Simulation summary

1. MgCrO3 (space group P-1): r2SCAN+U electron mass (at 4° from [1−1−1]) 2.0 m_e, electron mass (at 23° from [110]) 8.3 m_e, electron mass (at 19° from [101]) 13 m_e